Calculated properties

HSE06 predicts that Al substituting for Mg in MgCu2O3 (Pmmn) (1 in 8) (remark: doubtful: the cells may differ in a second way, such as a distortion that only some of them made, so their differences needn't come from the stated change) has a DOS within ~0.4 eV of EF of 0.229 states/eV per atom. HSE06 predicts that a (101)-oriented surface of Ru4MoHf5 (P4/mmm, No. 123) (6.3 Å thick film) (remark: doubtful: it includes the strain energy of another functional's geometry) has a surface energy of 2.91 J/m². HSE06 predicts that a (100)-oriented surface of Cu2SiS3 (Cmc21, No. 36) (5.4 Å thick film) has an IP of 5.97 eV. optB88-vdW gives a neutral vacant Ge site (5-fold site) in TiZrGe2O8 (Cm, No. 8) (supercell of 36 atoms) a M_tot per cell of 4 μB and a highest spin moment of any atom of 0.860 μB. GGA-PBEsol predicts that Ga2Zn2Au5 (C2/m, No. 12) has a lowest ω_opt(Γ) (< 0 if imaginary) of 34.66 1/cm. GGA-PBEsol predicts that Ir4P5N3 (P1, No. 1) (remark: doubtful: the gap is so narrow that the bands may be inverted) has an effective mass of electrons of 1.32 m_e. GGA-PBEsol predicts that a (100)-oriented surface of Ir2NbTiY (I-4m2, No. 119) (6.5 Å thick film) has an E_vac − EF of 4.15 eV. WC predicts that Ag substituting for Pt in PtAu2Cu4 (I4/mmm) (1 in 4) has a DOS within ~0.4 eV of EF of 0.313 states/eV per atom. HSE06 gives Cd2ZnBe3Se3Te3 (P31m, No. 157) a computed band gap Eg of 2.33 eV. r2SCAN+rVV10 gives Br-site Se (next to 1 Ca and 2 Pb) in a sheet of PbCa2Br6 (1 of 18 replaced) a M_tot per cell of 1 μB and a highest spin moment of any atom of 0.520 μB. GGA-PBEsol predicts that a (100)-oriented surface of Sn4AuSb2 (C2/m, No. 12) (11.9 Å thick film) has a surface energy of 0.39 J/m². r²SCAN gives Ti2Ag2Sc2Se5S3 (Cm, No. 8) a V/N of 22.4 Å^3/atom.